monoclinic Ti2ZrHfS8 (No. 3) / WC / energy of mixing ΔE_mix (reference states: ZrTiS4 and HfTiS4, both in space group P21212): 0.284 meV atom⁻¹